Calculated properties

* formation of SiI* and iPr-amd* from SiIN(C(CH3)(NCH(CH3)2))(CH(CH3)2)* on the CoSi2(110) surface terminated by Co and Si atoms, iPr-amd: N,N'-diisopropylacetamidinate: rev-vdW-DF2 (remark: this method missed its lab check; no saddle, as the path falls straight to the products) proposed-path barrier height above the adsorbed initial state 0.23 eV
* Cu [Fm-3m, No. 225], freestanding 1.07-nm-thick (100)-oriented thin film, 6 atomic planes, ordered array of 7.8 Cl adatoms per nm² on the upper surface, at 300 K, current flow in the [001] direction: PBEsol on rescaled r2SCAN geometries (remark: not checked against measurements) conductance per unit width in the ballistic limit (Fermi energy shifted by -0.2 eV) 10.6 G₀/nm, conductance per unit width in the ballistic limit (Fermi energy shifted by -0.1 eV) 10.0 G₀/nm, conductance per unit width in the ballistic limit (Fermi energy shifted by +0.1 eV) 9.87 G₀/nm, conductance per unit width in the ballistic limit (Fermi energy shifted by +0.2 eV) 11.8 G₀/nm
* zinc blende GaP, substitutional tellurium impurity at the phosphorus site next to a gallium monovacancy, charge +1, spin 3/2, about C3v symmetry, nucleus: Ga with 3 P at 2.34 to 2.35 Å and 1 Te at 2.68 Å, 4.58 Å from the atom with the most spin, mean of 3 alike: DFT-HSE06 (remark: the ground state is unsure) integrated spin magnetization in the atom's Voronoi volume 0.028 electrons, l = 0 projected spin population in the atom's PAW sphere 0.001 electrons, p-projected spin magnetization within the atom's PAW sphere 0.017 electrons, d contribution to the site's PAW-sphere spin magnetisation 0.003 electrons
* amorphous ternary oxide containing indium and gallium in a mole ratio of 2 to 1, O atom (of a hydroxyl; neighbours Ga at 1.91 Å (which has 5 O), In at 2.32 Å (6 O); H at 0.973 Å; 0.97 Å from the defect) at interstitial H (charge +1; as a hydroxyl; nearest metals Ga at 2.4 Å, In at 2.7 Å, Ga at 2.8 Å, Ga at 3.0 Å and In at 3.2 Å), 1 eV broadening applied, energy calibrant: measured ZnO peak: r2SCAN with half a core hole (remark: not checked against measurements; a learned potential made the glass) O K-edge absorption cross section at the 1st of 2 peaks 1.30 Mb, oxygen K-edge photoabsorption cross section at peak 2 of 2 0.64 Mb
* Cu(hfac)(cod) adsorbed on Al-terminated θ-CuAl2(001) precovered with 13.7 H per nm², 1.83 nm² cell, cod: 1,5-cyclooctadiene, hfac: hexafluoroacetylacetonate: rev-vdW-DF2 (remark: this method missed its lab check on clean surfaces; the surface itself rearranges; the layer rearranges into a higher form than its reference, and a lower one may exist; an adsorbed state may be short-lived; it may split as it lands; a bond is so stretched that an adsorbate may be little more than its pieces; may include a further rebuilding of the surface; it binds differently on the clean surface) change in adsorption energy relative to the clean surface (positive = weaker binding) 0.03 eV
* reactant-side complex (gas-phase ligand exchange, TiHF3 + BH3 → TiH2F2 + BH2F), singlet state: ωB97X-D3(BJ) S − S(separated reactants) at 298 K and 1 bar -156.0 J/(mol K), bond length d_Ti–B of the additional bond between the two reacting species 2.14 Å, MBO of the extra Ti–B bond between the two reactants 0.62, bond length d_Ti–H of the additional bond between the two reacting species 1.99 Å, MBO of the extra Ti–H bond between the two reactants 0.25, bond length d_H–B of the additional bond between the two reacting species 1.25 Å
* β-Si3N4, substitutional oxygen impurity at the nitrogen site next to a nitrogen monovacancy, N sites: CN = 3 to Si, d_avg = 1.73 Å, and CN = 3 to Si, d_avg = 1.74 Å, M = 0 μB (q = 0), 1 μB (q = -1), metastable at q = 0: HSE06 + one-dimensional multiphonon theory (remark: from an extrapolated curve; such values missed their lab check badly, and real capture can be far faster) direct multiphonon-emission cross section for conduction-band electron capture at 300 K, q = 0 6.4e-19 cm², direct multiphonon-emission cross section for conduction-band electron capture at 150 K, q = 0 3.9e-19 cm², direct multiphonon-emission cross section for conduction-band electron capture at 450 K, q = 0 1.2e-18 cm², electron trapping coefficient at 300 K via direct multiphonon emission, trap charge state 0 prior to capture 8.9e-12 cm³/s, thermal activation energy of σn near 300 K, electron capture at q = 0 0.03 eV
* bimolecular gas-phase abstraction step OH + B(CH3)3 → H2O + B(CH2)(CH3)2: CCSD(T)//ωB97X-D3(BJ) (remark: the same calculation in ωB97M-V missed its lab check on activation energies) activation enthalpy ΔH‡ at 298 K for the doublet pathway from isolated reactants 5.1 kJ mol⁻¹
* surface step Rh(CH2CHCH2)(CO)2* + O* → Rh(CH2CHCH2)(CO)* + CO2* on an Rh(111) slab carrying 7.9 preadsorbed O atoms per nm², surface cell area 1.01 nm²: harmonic transition-state theory on RPBE//rev-vdW-DF2 (remark: the layer rearranges into a higher form than its reference, and a lower one may exist; the search may have missed a lower arrangement of the layer; may be too fast, as any rise to the separated fragments isn't counted) log10(kf/s⁻¹) at 200 °C, per site at unit coverages -1.4, log10(kf/s⁻¹) at 300 °C, per site at unit coverages 1.1, log10(kf/s⁻¹) at 400 °C, per site at unit coverages 2.9
* amorphous ternary oxide containing indium and gallium in a mole ratio of 1 to 2, In atom (bonded to 5 O; 2.81 Å from the defect) at interstitial H (charge -1; as a hydroxyl; nearest metals Ga at 2.5 Å, Ga at 2.5 Å, Ga at 2.5 Å, Ga at 2.6 Å and In at 2.8 Å): LAK on r2SCAN geometries (remark: such values missed their lab check, which had only other elements; a learned potential made the glass; metals trap two of the electrons, and in HSE06 such forms are almost never as stable as charge +1; includes a lasting rearrangement of the glass; the sign means little, as η is near 1) C_Q(¹¹⁵In) 295 MHz
* CCOH* → CCO* + H* step on the (001) face of Al/Cu-terminated η2-CuAl, indexed with b < c < a: optB88-vdW//rev-vdW-DF2 (remark: the same calculation in rev-vdW-DF2 missed its lab check) activation energy from the adsorbed reactant 0.70 eV
* diamond cubic Si [Fd-3m, No. 227], substitutional bismuth impurity next to a substitutional tellurium impurity, spin-polarized, total moment 0 μB at charge state +3 and 1 μB at charge state +2: HISS + one-dimensional multiphonon theory with HSE06 coupling (remark: one charge is never the lowest (negative U); the pair isn't bound at some charges; such values missed their lab check badly, and real capture can be far faster) direct multiphonon hole capture cross-section at 300 K, charge state +2 8.9e-18 cm²
* the aqueous oxidation of the Si-Ge bond of Si(OH)2-Ge on an edge of a ten-atom cage cut from silicon and capped with H, as on a (100) face, with Si elsewhere (a cluster model of SiGe) by HO2⁻, 3 further explicit waters, etchant at 1 mol/L, multistep oxidation: PBE0-D3(BJ)/SMD//B3LYP-D4 (remark: this method missed its lab check; ωB97M-V's barriers for Ge and SiGe are far above those from measured etch rates) largest free energy barrier at 25 °C measured from the reactants or any preceding minimum 50.1 kJ mol⁻¹, log₁₀(k_TST/s⁻¹) per bond (25 °C, [etchant] = 1 M) 4.0
* O_3≡Si• defect near the SiO2/Si(001) interface (model 2), 2.6 Å into the amorphous SiO2 from interface 1, total charge 0, reaction: Si-Cl + H2O → Si-OH + HCl: r2SCAN + transition-state theory with a kT/h prefactor (remark: one path at one site in one model; not checked against measurements) log10(k_forward [s⁻¹]), ZPE included, at 125 °C -1.3, log10(k_forward [s⁻¹]), ZPE included, at 400 °C 4.7, decadic logarithm of the ZPVE-corrected rate constant of the reverse reaction in s⁻¹ at 125 °C -8.0, decadic logarithm of the ZPVE-corrected rate constant of the reverse reaction in s⁻¹ at 400 °C 0.8
* romarchite (SnO), substitutional sodium impurity at the tin site next to an oxygen monovacancy, charge +1, atom: Sn with 3 O at 2.13 to 2.14 Å, 2.4 Å from the defect: HSE06 ΔSCF on r2SCAN geometries (remark: such values missed their lab check, which had only other elements) Sn 3d core-level binding energy shift from the defect-free crystal 0.21 eV
* *CHNH2 → *CHNH + *H on NiAl(100) (Al-terminated): harmonic transition-state theory on optB88-vdW//rev-vdW-DF2 (remark: the same calculation in rev-vdW-DF2 missed its lab check on barriers) log₁₀ of the forward rate constant kf (s⁻¹) at 200 °C 6.0, log₁₀ of the forward rate constant kf (s⁻¹) at 300 °C 7.3, log₁₀ of the forward rate constant kf (s⁻¹) at 400 °C 8.2, common logarithm of the rate constant of the back reaction in s⁻¹ per site, at 300 °C and unit coverages -3.1
* beta-Ga2O3, substitutional nitrogen impurity at the oxygen site next to an oxygen monovacancy, O sites: CN = 3 to Ga, d_avg = 1.91 Å, and CN = 4 to Ga, d_avg = 2.01 Å, M = 0 μB (q = +1), 1 μB (q = 0), metastable at q = +1: DFT-HSE06 (remark: one charge is never the lowest (negative U); such energies were too low in their lab check) vertical electron photoionization energy of the defect in charge state 0 2.56 eV
* ruthenium interstitial embedded in the layer of an unsupported 2H-WSe2 monolayer: rev-vdW-DF2 (remark: the same atoms are lower as another defect; not checked against measurements) binding energy of the free neutral atom to the sheet (positive if bound) 2.54 eV
* neutral loss of PF3 on electron ionization of gaseous Cr(CO)4(PF3) (products: Cr(CO)4⁺ + PF3 + 2 e⁻): PBE0-D3(BJ)//ωB97X-D3(BJ) (remark: not checked against measurements; a ground state's spin is unsure) 0 K thermochemical threshold energy 8.52 eV
* SiH4* + Cl* → SiH3* + HCl* on NiSi2(111) (Si termination, precovered with 9.5 Cl per nm²), surface cell area 1.15 nm²: optB88-vdW//rev-vdW-DF2 (remark: not checked against measurements; the surface itself rearranges; the layer rearranges into a higher form than its reference, and a lower one may exist) reaction energy for separately adsorbed reactants and products 0.71 eV
* acetylacetone (enol) adsorbed on GaAs(100)-(2×2), ending in As-S pairs, coverage 0.78 per nm², intact: RPBE-D3//r2SCAN+rVV10 (remark: not checked against measurements) ΔE_ads (negative means binding) -0.69 eV
* hydroxyl-terminated hexagonal La2O3(0001) with a surface OH density of 10.0 nm⁻², surface O atom (bonded to 2 La, and to Hf of the adsorbate; 0.2 Å below the adsorbate-free surface's top heavy atom) beside the adsorbed product of the step O-Hf(NMe2)3* + H2O → O-Hf(NMe2)2(OH)* + HNMe2 (earlier: Hf(NMe2)4 binds at O-H and loses NMe2 as HNMe2), surface coverage 0.83 nm⁻²: r2SCAN ΔSCF on r2SCAN+rVV10 geometries (remark: its lab check passed, but had no case like this; one of several forms of this termination; the surface is metastable, as it has a lower form; the substrate's O line converged slowly; the product may have lower forms; a little less sure, as it converged slowly) EB(O 1s) − EB(substrate O 1s) 0.33 eV, final-state term of ΔEB(O 1s) relative to the substrate peak 0.33 eV
* C-type Y2O3, substitutional zirconium impurity at the yttrium site next to an oxygen interstitial, most stable configuration of each charge state: DD-r2SCAN (remark: not checked against measurements) lowest principal elastic dipole moment at charge -1 and EF = Ev (positive sign: defect expands the lattice) -2.5 eV, middle eigenvalue of the elastic dipole tensor, charge state -1, EF at the valence band maximum (positive for lattice expansion) 0.8 eV, most positive principal value of the elastic dipole tensor for charge state -1, Fermi level pinned at the VBM (positive for an expansive defect) 3.2 eV
* cleavage of the Si–N bond of the silicon nitride cluster model Si(NH2)3-NH2 by HF in aqueous solution, microsolvated by 6 extra waters, 1 mol/L etchant, associative route: ωB97M-V/C-PCM//B3LYP-D4 (remark: this method missed its lab check) G_rel of the reactant complex (RC) at 25 °C, with the infinitely separated reactants set to zero -1.8 kJ mol⁻¹, ΔG of TS1 for Si-F bond formation at 25 °C with respect to the separate reactants 31.4 kJ mol⁻¹, free energy ΔG of the reaction intermediate referenced to infinitely separated reactants (adduct, 25 °C) -35.0 kJ mol⁻¹, Gibbs free energy of TS2 (Si–N bond cleavage) relative to the separated reactants at 25 °C -15.6 kJ mol⁻¹, product-complex free energy at 25 °C, referenced to the free reactants -81.9 kJ mol⁻¹
* SF6 adsorbed on θ-TaN(0001), with a full layer of NH in the places of the next N, coverage 1.12 per nm², intact: r2SCAN+rVV10 (remark: an idealized termination; at best metastable, as a reacted form is lower in r2SCAN+rVV10) deformation energy of the surface 0.00 eV, adsorbate strain energy (distortion/interaction analysis) 0.00 eV, interaction energy of the deformed adsorbate and surface -0.26 eV, non-local dispersion part of the adsorption energy -0.21 eV
* alpha-quartz SiO2 [P3_221, No. 154], substitutional silver impurity at the silicon site, total magnetization (μB): 1 for q = -2, 0 for q = -3, metastable minimum for q = -3: HISS (remark: an unsure charge correction; such values missed their lab check) vertical emission energy for recombination of a conduction band electron with the defect in charge state -2 0.39 eV, vertical electron photoionization energy of the defect in charge state -3 3.96 eV, vertical optical emission energy, defect to valence band, charge -3 before capture 5.02 eV, vertical optical ionization energy, hole to the valence band, initial charge state -2 8.58 eV
* initially clean W(110) carrying 14.2 F per square nanometre, one impact of a neutral 15 eV Ar atom, θi = 0°, impact parameters 1.68 Å to F (1.6 Å above the top) and 1.37 Å to F (1.3 Å above the top), T = 0 K, depth zero at the host's topmost atom and positive inward: r2SCAN molecular dynamics (remark: one trajectory, not a mean) depth coordinate of the projectile at time 1.3 fs -4.37 Å, depth coordinate of the projectile at time 8.9 fs -3.72 Å, depth coordinate of the projectile at time 16.6 fs -3.08 Å, depth coordinate of the projectile at time 26.2 fs -2.37 Å, depth coordinate of the projectile at time 40.2 fs -1.68 Å, depth coordinate of the projectile at time 57.2 fs -1.37 Å
* reaction MoO2(acac)2* → MoO2(CH3C(O)CHC(CH2)O)(acac)* + H* on Mo(321) precovered with 1.2 acac per nm², 1.67 nm² cell, acac: acetylacetonate: r2SCAN+rVV10//rev-vdW-DF2 (remark: the same calculation in rev-vdW-DF2 missed its lab check on clean surfaces' barriers; the clean surface was searched harder than the layer; it binds differently on the clean surface) transition-state energy relative to that on the clean surface, both referenced to the gas phase 1.54 eV
* wurtzite BeO, substitutional boron impurity at the beryllium site next to a substitutional lithium impurity at the beryllium site, charge 0, atom: O with 1 B at 1.45 Å, 2 Be at 1.66 to 1.67 Å and 1 Li at 1.86 Å, 1.4 Å from the defect: PBEsol ΔSCF on r2SCAN geometries (remark: such values missed their lab check) O 1s core-level binding energy shift from the defect-free crystal 0.40 eV
* amorphous ternary oxide containing indium and zinc in a mole ratio of 5 to 1, In atom (with a share of the trapped electrons; neighbours O at 2.14, 2.18, 2.23, 2.32 and 2.45 Å; nearest metal In at 3.03 Å; 2.69 Å from the defect) at interstitial H (charge -1; as a hydroxyl; nearest metals In at 2.6 Å, In at 2.7 Å, In at 2.7 Å, In at 3.0 Å and In at 3.1 Å): DFT-r2SCAN (remark: a learned potential made the glass; it may ionize in a larger cell; metals trap two of the electrons, and in HSE06 such forms are almost never as stable as charge +1; includes a lasting rearrangement of the glass) change in atomic-sphere s occupancy Δns (same atom, with the defect minus without) 0.11
* 4H-SiC(000-1) with a monolayer of H (one on each outermost C atom), etch step (*Si)3CH + HCl(g) → (*Si)3CCl + H2(g) (HCl replacing H), 0.98 nm² surface cell: HSE06-D3(BJ)//r2SCAN+rVV10 (remark: on the hexagonally stacked one of this polytype's two terraces) computed band gap of the thin slab before the reaction step, including surface states 3.52 eV, slab HOMO energy vs. vacuum before the reaction step -4.45 eV, lowest unoccupied level of the slab relative to the vacuum level before reaction -0.93 eV, computed energy gap Eg of the thin slab with its surface states at the transition state 1.08 eV, computed post-step slab gap (thin slab, incl. surface states, free of gaseous products) 3.46 eV, top of the slab's occupied states relative to vacuum at the end of the step, with any evolved gas removed -4.94 eV
* Si4O5N2 on (001) silicon, Si atom (bonded to 1 O at 1.65 Å, 2 N at 1.75 to 1.80 Å and 1 Si at 2.48 Å; 1.4 Å from the defect's centre; 3.8 Å into the amorphous Si4O5N2 from the interface) at an O vacancy (charge 0; 4.2 Å into the amorphous Si4O5N2 from the interface) in a stack: r2SCAN ΔSCF on HSE06 geometries (remark: atoms' shifts narrowly missed their lab check; one small model of the interface; the frozen core made Si's shifts 12% too large in test molecules; includes this model's interface dipole) Si 2p BE shift (zero at the mean line inside defect-free Si) 3.23 eV